Calculated properties

Compound & Symmetry & Method & Crystal density [g cm⁻³] & Decomposition energy (negative if stable) [meV/atom] & Total density of states (TDOS) at E_F [per eV per atom] \\
\hline
CuFeHf2O6 & Pc & r2SCAN+U & 7.94 & 74 & 0.07 \\